DFT results

| crystal | space group | theory | result |
|---|---|---|---|
| La<sub>6</sub>Ag<sub>5</sub>Sn | No. 71 | DFT-r2SCAN | occupation n_5s per Sn atom 1.4; band center ε_5s − E<sub>F</sub> of occupied Sn states -7.36 eV; occupation n_5p per Sn atom 2.9; band center ε_5p − E<sub>F</sub> of occupied Sn states -1.88 eV |
| CuMnFeTe<sub>4</sub> | No. 91 | DFT-r2SCAN | occupation n_5s per Te atom 1.9; band center ε_5s − E<sub>F</sub> of occupied Te states -11.50 eV; occupation n_5p per Te atom 4.5; band center ε_5p − E<sub>F</sub> of occupied Te states -3.13 eV |
| BiRuSe | P21/c | DFT-r2SCAN | occupation n_4p per Se atom 4.2; occupied Se 4p band center relative to the valence band maximum -4.19 eV |
| Gd<sub>3</sub>CBr<sub>5</sub> | No. 2 | r2SCAN+rVV10 | occupation n_5d per Gd atom 1.8; occupied Gd 5d band center relative to the valence band maximum -3.89 eV; occupation n_4f per Gd atom 7.1; occupied Gd 4f band center relative to the valence band maximum -6.03 eV; occupation n_2p per C atom 3.1; occupied C 2p band center relative to the valence band maximum -4.30 eV |
| CrSbSe2 | R-3m | DFT-r2SCAN | occupation n_3d per Cr atom 4.8; band center ε_3d − E<sub>F</sub> of occupied Cr states -2.49 eV; occupation n_5s per Sb atom 1.9; band center ε_5s − E<sub>F</sub> of occupied Sb states -8.89 eV; occupation n_5p per Sb atom 2.8; band center ε_5p − E<sub>F</sub> of occupied Sb states -2.82 eV |
| Pd3AuSn6 | R-3m | DFT-r2SCAN | occupation n_5p per Sn atom 2.5; band center ε_5p − E<sub>F</sub> of occupied Sn states -3.48 eV |
| LaSc<sub>3</sub>Ag<sub>2</sub> | No. 123 | DFT-r2SCAN | occupation n_5d per La atom 2.7; band center ε_5d − E<sub>F</sub> of occupied La states -0.99 eV; occupation n_4f per La atom 0.1; band center ε_4f − E<sub>F</sub> of occupied La states -0.56 eV; occupation n_3d per Sc atom 1.8; band center ε_3d − E<sub>F</sub> of occupied Sc states -1.28 eV |
| Ba<sub>2</sub>Au<sub>4</sub>InBi<sub>3</sub> | No. 115 | r2SCAN+rVV10 | occupation n_5p per Ba atom 6.0; band center ε_5p − E<sub>F</sub> of occupied Ba states -14.00 eV; occupation n_5d per Au atom 9.7; band center ε_5d − E<sub>F</sub> of occupied Au states -4.72 eV; occupation n_5s per In atom 1.6; band center ε_5s − E<sub>F</sub> of occupied In states -5.17 eV |